DFT results

compound	case	theory	remark	result
a-In-Ga-O (cation ratio In:Ga = 3:1)	In atom (with a share of the trapped electrons; neighbours O at 2.12, 2.13, 2.14 and 2.34 Å; nearest metal In at 3.00 Å; 1.79 Å from the defect) at an O vacancy (charge 0; the missing O was bonded to 3 In; nearest metals In at 1.8 Å, In at 2.2 Å, In at 2.3 Å, In at 2.8 Å and Ga at 3.8 Å)	LAK on r2SCAN geometries	such values missed their lab check, which had only other elements; a learned potential made the glass	quadrupole coupling constant C_Q of ¹¹⁵In 235 MHz; quadrupolar asymmetry parameter η_Q 0.55
amorphous In-Ga-Zn oxide (In:Ga:Zn = 1:2:1)	In atom (neighbours O at 2.11, 2.11, 2.13 and 2.17 Å; H at 1.88 Å; nearest metal Ga at 3.06 Å; 1.88 Å from the defect) at an O vacancy holding one H (charge +1; as H on metal; the missing O was bonded to 2 In and 1 Ga; nearest metals In at 2.0 Å, In at 2.1 Å, Ga at 3.0 Å, In at 3.3 Å and Zn at 3.3 Å)	HSE06 on r2SCAN geometries	such values missed their lab check, which had only other elements; a learned potential made the glass	quadrupole coupling constant C_Q of ¹¹⁵In 176 MHz; quadrupolar asymmetry parameter η_Q 0.67
amorphous In-Ga-Zn oxide (In:Ga:Zn = 2:1:1)	In atom (bonded to 5 O at 2.04 to 2.21 Å), defect-free, quenched sample 4	LAK on r2SCAN geometries	such values missed their lab check, which had only other elements; a learned potential made the glass	quadrupole coupling constant C_Q of ¹¹⁵In 240 MHz
amorphous InGaZnO₄ cooled from the melt at 270 K/ps	In atom (bonded to 6 O; 3.58 Å from the defect) at an O vacancy (charge +2; the missing O was bonded to 1 In, 1 Ga and 1 Zn; nearest metals Zn at 1.7 Å, In at 2.1 Å, Ga at 2.9 Å, Zn at 3.2 Å and Zn at 3.5 Å)	DFT (r2SCAN)	such values missed their lab check, which had only other elements; a learned potential made the glass; includes a lasting rearrangement of the glass	quadrupole coupling constant C_Q of ¹¹⁵In 176 MHz; quadrupolar asymmetry parameter η_Q 0.40
amorphous In-Zn oxide (In:Zn = 1:2)	In atom (bonded to 5 O; 3.99 Å from the defect) at an O vacancy holding two H (charge 0; as two H on metals; the missing O was bonded to 4 In; nearest metals In at 2.3 Å, In at 2.6 Å, In at 2.6 Å, In at 2.8 Å and Zn at 3.0 Å)	HSE06 on r2SCAN geometries	such values missed their lab check, which had only other elements; a learned potential made the glass	quadrupole coupling constant C_Q of ¹¹⁵In 239 MHz
a-In-Zn-O (cation ratio In:Zn = 2:1)	In atom (bonded to 6 O; 3.20 Å from the defect) at an O vacancy (charge +2; the missing O was bonded to 3 In; nearest metals In at 2.2 Å, In at 2.4 Å, In at 2.6 Å, In at 3.2 Å and Zn at 3.3 Å)	DFT (r2SCAN)	such values missed their lab check, which had only other elements; a learned potential made the glass	quadrupole coupling constant C_Q of ¹¹⁵In -139 MHz; quadrupolar asymmetry parameter η_Q 0.52
amorphous In₂O₃ (a-In₂O₃)	In atom (bonded to 5 O; 2.82 Å from the defect) at interstitial H (charge -1; as a hydroxyl; nearest metals In at 2.5 Å, In at 2.5 Å, In at 2.6 Å, In at 2.8 Å and In at 2.8 Å)	HSE06 on r2SCAN geometries	such values missed their lab check, which had only other elements; a learned potential made the glass; it may ionize in a larger cell; metals trap two of the electrons, and in HSE06 such forms are almost never as stable as charge +1; includes a lasting rearrangement of the glass	quadrupole coupling constant C_Q of ¹¹⁵In 132 MHz
amorphous InGaZnO_x (In/Ga/Zn molar ratio 2/1/2)	In atom (bonded to 6 O; 3.11 Å from the defect) at interstitial H (charge +1; as a hydroxyl; nearest metals Zn at 2.4 Å, Zn at 2.5 Å, In at 2.8 Å, Ga at 3.0 Å and In at 3.1 Å)	HSE06 on r2SCAN geometries	such values missed their lab check, which had only other elements; a learned potential made the glass	quadrupole coupling constant C_Q of ¹¹⁵In 103 MHz
a-In-Ga-O (cation ratio In:Ga = 1:1)	In atom (bonded to 7 O; to 6 O without the defect; 3.77 Å from the defect) at an O vacancy holding one H (charge +1; as H on metal; the missing O was bonded to 3 In and 1 Ga; nearest metals Ga at 1.9 Å, In at 2.2 Å, In at 2.5 Å, In at 2.8 Å and In at 3.2 Å)	DFT (r2SCAN)	such values missed their lab check, which had only other elements; a learned potential made the glass	quadrupole coupling constant C_Q of ¹¹⁵In -219 MHz; quadrupolar asymmetry parameter η_Q 0.44
amorphous InGaZnO_x (In/Ga/Zn molar ratio 5/1/3)	In atom (bonded to 6 O; 3.35 Å from the defect) at interstitial H (charge +1; as a hydroxyl; nearest metals In at 2.6 Å, Zn at 2.6 Å, In at 2.6 Å, In at 2.6 Å and In at 2.7 Å)	HSE06 on r2SCAN geometries	such values missed their lab check, which had only other elements; a learned potential made the glass	quadrupole coupling constant C_Q of ¹¹⁵In 268 MHz
amorphous InGaZnO_x (In/Ga/Zn molar ratio 10/1/1)	In atom (bonded to 5 O and 1 H; to 5 O without the defect; 2.24 Å from the defect) at interstitial H (charge -1; as H on metal; nearest metals In at 1.9 Å, In at 2.2 Å, In at 2.5 Å, In at 3.4 Å and In at 3.6 Å)	HSE06 on r2SCAN geometries	such values missed their lab check, which had only other elements; a learned potential made the glass; usually not the lowest form at this charge; includes a lasting rearrangement of the glass	quadrupole coupling constant C_Q of ¹¹⁵In 184 MHz
a-In-Ga-O (cation ratio In:Ga = 2:1)	In atom (bonded to 6 O and 1 H; to 6 O without the defect; 2.22 Å from the defect) at interstitial H (charge -1; as H on metal; nearest metals In at 1.8 Å, In at 2.2 Å, Ga at 2.3 Å, In at 2.6 Å and Ga at 3.5 Å)	DFT (r2SCAN)	such values missed their lab check, which had only other elements; a learned potential made the glass; usually not the lowest form at this charge	quadrupole coupling constant C_Q of ¹¹⁵In -221 MHz; quadrupolar asymmetry parameter η_Q 0.67
amorphous InGaZnO_x (In/Ga/Zn molar ratio 4/2/3)	In atom (bonded to 6 O at 2.11 to 2.41 Å), quenched structure 6, no defects	DFT (r2SCAN)	such values missed their lab check, which had only other elements; a learned potential made the glass	quadrupole coupling constant C_Q of ¹¹⁵In 216 MHz; quadrupolar asymmetry parameter η_Q 0.48
a-In-Zn-O (cation ratio In:Zn = 1:1)	In atom (bonded to 5 O and 1 H; to 5 O without the defect; 1.82 Å from the defect) at an O vacancy holding two H (charge 0; as two H on metals; the missing O was bonded to 4 In; nearest metals In at 2.1 Å, In at 2.2 Å, In at 2.2 Å, In at 2.3 Å and Zn at 3.5 Å)	HSE06 on r2SCAN geometries	such values missed their lab check, which had only other elements; a learned potential made the glass	quadrupole coupling constant C_Q of ¹¹⁵In 232 MHz
amorphous InGaZnO_x (In/Ga/Zn molar ratio 5/1/6)	In atom (bonded to 6 O at 2.13 to 2.24 Å), quenched structure 2, no defects	LAK on r2SCAN geometries	such values missed their lab check, which had only other elements; a learned potential made the glass	quadrupole coupling constant C_Q of ¹¹⁵In 80 MHz
amorphous InGaZnO_x (In/Ga/Zn molar ratio 3/1/2)	In atom (bonded to 5 O at 2.09 to 2.19 Å), quenched structure 7, no defects	LAK on r2SCAN geometries	such values missed their lab check, which had only other elements; a learned potential made the glass	quadrupole coupling constant C_Q of ¹¹⁵In -170 MHz
amorphous InGaZnO_x (In/Ga/Zn molar ratio 1/3/6)	In atom (bonded to 5 O; 3.93 Å from the defect) at an O vacancy holding one H (charge +1; as H on metal; the missing O was bonded to 1 Ga and 2 Zn; nearest metals Ga at 1.8 Å, Zn at 1.9 Å, Zn at 2.3 Å, Zn at 2.6 Å and Ga at 3.3 Å)	DFT (r2SCAN)	such values missed their lab check, which had only other elements; a learned potential made the glass	quadrupole coupling constant C_Q of ¹¹⁵In 161 MHz; quadrupolar asymmetry parameter η_Q 0.36
amorphous InGaZnO_x (In/Ga/Zn molar ratio 3/1/1)	In atom (bonded to 5 O; 3.93 Å from the defect) at an O vacancy (charge +2; the missing O was bonded to 3 In; nearest metals In at 2.2 Å, In at 2.2 Å, In at 2.7 Å, In at 3.4 Å and In at 3.6 Å)	HSE06 on r2SCAN geometries	such values missed their lab check, which had only other elements; a learned potential made the glass; includes a lasting rearrangement of the glass	quadrupole coupling constant C_Q of ¹¹⁵In 303 MHz